DFT results

EAM (force field) gives TaMo5 in P2/m (+3% uniaxial strain along [010], other dimensions held) a strain energy of 17.12 meV/atom and a σ (uniaxial, tension positive) of 11.16 GPa.
SevenNet-0 (machine-learned potential) gives L11 CoPt in R-3m (-1.5% uniaxial strain along [0001]) a strain energy of 2.405 meV/atom and a σ (uniaxial, tension positive) of -3.700 GPa.
PET-OMat-S (machine-learned potential) gives AuCuSn2 in P-6m2 (-3% uniaxial strain along [1-100], other dimensions held) a strain energy of 5.720 meV/atom and a σ (uniaxial, tension positive) of -3.036 GPa.
rigid-ion Morse (force field) gives ordered Sn0.75Ge0.25O2 in P2 (-1% uniaxial strain along [010]) a strain energy of 0.955 meV/atom and a σ (uniaxial, tension positive) of -2.741 GPa.